Formula	System	Functional	Remark	Result
a-SiO₂ with 4.1 OH/nm²	reaction O-H* + O-AlCl2* → (O)2AlCl* + HCl (later ligand exchange; following O-H* + AlCl3 → O-AlCl2* + HCl; the grafted Al is bonded to one O and one OH of the surface), 1.45 nm² simulation cell	r²SCAN+rVV10	this method missed its lab check on barriers; one patch of a glass that a learned potential made; other bonds change too	reverse barrier (from the adsorbed products) 0.39 eV; overall barrier (largest rise from any state to a later one, desorption included) 1.88 eV
otherwise H-covered Si0.5Ge0.5(001)-2×1, strained to the lattice of Si (−2.0%)	reaction Ge2H6(g) → GeH3* + GeH3* (dissociative adsorption; GeH3 goes to the Si atom and GeH3 to the Ge atom) at the two atoms of one dimer (bare Si and bare Ge), 2.36 nm² cell	r²SCAN+rVV10	this method missed its lab check on barriers; a lower path may exist; one random arrangement of the alloy; other bonds change too; the product isn't quite the equation's	reverse barrier 1.18 eV
a regular Hf-O bond near the interface of amorphous HfO2 on amorphous InGa3Zn2O8	1.6 Å into the amorphous HfO2 from interface 2, total charge 0, reaction: Hf-O + HF → Hf-F + H-O	RPBE	one path at one site in one model; a doubtful saddle; no saddle lies above both ends; more than one step, with one saddle converged; not checked against measurements	reverse barrier 1.01 eV
Si₃N₄ (amorphous, surface NH₂: 4.3 nm⁻², surface NH: 4.3 nm⁻²)	etch step (*N)2(*NH)Si(NH2) + HF(g) → (*N)2SiF(NH2)···*NH2 (HF adding across the Si-N back bond (to *NH)), at the Si that starts bonded to N at 1.71, N at 1.71, N at 1.81 and N at 1.85 Å, 1.16 nm² cell	r²SCAN+rVV10	this method missed its lab check on barriers; a lower path may exist; its edge-sharing tetrahedra may be unusually reactive; one patch of a glass that a learned potential made; one site of one small amorphous model; other bonds change too; the surface is metastable, as it has a lower form	reverse barrier 3.62 eV
Si(100)-(2×1), with one F on each dimer atom	etch step (*Si)CF3 + HF(g) → *SiF + CHF3(g) (HF breaking the last C-Si back bond; once the site has reacted with 2 F2; C in place of the reacting Si atom), 1.18 nm² cell	HSE06-D3(BJ)//r²SCAN+rVV10	r2SCAN+rVV10 missed its lab check on barriers; may include the relief of strain in an etched pit	reverse barrier (from the adsorbed products) 3.53 eV
O vacancy near the interface of Al₂O₃ on cation-terminated In₀.₅Ga₀.₅As(001)	2.0 Å into the amorphous Al2O3 from interface 1, the upper cation-terminated (001) face of In0.5Ga0.5As against Al2O3, total charge +1, reaction: H in the O vacancy → the vacancy + H on a nearby anion	HISS	one path at one site in one model; the products have a lower arrangement; not checked against measurements	reverse barrier 0.31 eV
•Si≡C3 defect near the Al₂O₃/4H-SiC(0001) interface	0.8 Å into the 4H-SiC from interface 1, the Si face, (0001), of 4H-SiC against Al2O3, total charge +1, reaction: Si-H + H in a bond of the channel → bare Si + H2	HSE06	one path at one site in one model; an end point may not be fully relaxed; more than one step, with one saddle converged; the path dips below its end; this method missed its lab check	reverse barrier 0.48 eV
adsorbate-free amorphous HfO₂	etch step *HfBr2 + HBr(g) → *HfBr2-Br + H (on 1 O) (HBr splitting its H-Br bond; once the site has reacted with 2 HBr), in-plane supercell area: 1.19 nm2	rev-vdW-DF2//r²SCAN+rVV10	not checked against measurements; a barrierless path may exist; a higher saddle may lie on the way; one patch of a glass that a learned potential made; other bonds change too; the product isn't quite the equation's	reverse barrier 1.33 eV
Ge(100)-(2×1), with one Cl on each dimer atom	etch step (*Ge)2GeCl2 + Cl(g) → (*Ge)GeCl3 + *Ge• (Cl• breaking the Ge-Ge back bond; once the site has reacted with 1 Cl2), 1.28 nm² cell	rev-vdW-DF2//r²SCAN+rVV10	r2SCAN+rVV10 missed its lab check on barriers; includes the strain of a crowded layer; its electronic state is in doubt; semilocal DFT tends to lower or remove radicals' barriers; the path was followed in a higher electronic state	reverse barrier 1.84 eV
N3≡Si• dangling bond near the Si₃N₄/Al₀.₂₅Ga₀.₇₅N polar-face interfaces	5.1 Å into the amorphous Si3N4 from interface 2, the N face, (000-1), of Al0.25Ga0.75N against Si3N4, total charge 0, reaction: Si-H + H′2 → Si-H′ + HH′	HISS	one path at one site in one model; the products have a lower arrangement; not checked against measurements	reverse barrier 0.77 eV; reaction energy (final less initial state) 1.77 eV
oxygen vacancy (V_O) close to the interface between amorphous SiO₂ and amorphous InGaZnO₄	3.1 Å into the amorphous InGaZnO4 from interface 2, total charge 0, reaction: the O vacancy + H2 → 2 H on its cations	HSE06	one path at one site in one model; an end point may not be fully relaxed; more than one step, with one saddle converged; the path dips below its end; not checked against measurements	reverse barrier 1.03 eV
near-interface V_N, Si₃N₄ on the polar faces of GaN	6.0 Å into the GaN from interface 2, the N face, (000-1), of GaN against Si3N4, total charge +2, reaction: H in the N vacancy → the vacancy + H on a nearby anion	HSE06	one path at one site in one model; the products have a lower arrangement; not checked against measurements	reverse barrier 0.94 eV; reaction energy (final less initial state) 1.35 eV
Si DB with Si_2O backbonding near the SiO₂/Si(001) interface	1.2 Å into the Si from interface 1, total charge 0, reaction: Si-H + H2O → Si-OH + H2	r2SCAN	one path at one site in one model; the products have a lower arrangement; not checked against measurements	reverse barrier 1.13 eV; reaction energy (final less initial state) 0.19 eV
interface-adjacent O vacancy for o-Hf₀.₅Zr₀.₅O₂(100) on a-SiO₂	1.8 Å into the amorphous SiO2 from interface 1, total charge 0, reaction: Si-Si + a free H atom → Si• + H-Si, or a bridge of H	HISS	one path at one site in one model; an end point may not be fully relaxed; may include a change elsewhere in the stack; the path dips below its end; not checked against measurements	reverse barrier 0.51 eV; reaction energy (final less initial state) -0.45 eV
silicon dangling bond with two Si neighbors and one O neighbor, near the interface of a HfO₂/SiO₂ bilayer on Si(001)	0.5 Å into the Si from interface 4, the lower (001) face of Si against SiO2, total charge 0, reaction: Si-H + H2S → Si-SH + H2	HSE06	one path at one site in one model; the products have a lower arrangement; not checked against measurements	reverse barrier 1.14 eV; reaction energy (final less initial state) 0.53 eV
O dangling bond (backed by one Si) near the interface of SiO2 on the polar faces of 4H-SiC	3.3 Å into the amorphous SiO2 from interface 1, the Si face, (0001), of 4H-SiC against SiO2, total charge 0, reaction: O-H → bare O + H on a nearby anion	RPBE	one path at one site in one model; the products have a lower arrangement; not checked against measurements	reverse barrier 0.04 eV; reaction energy (final less initial state) 2.38 eV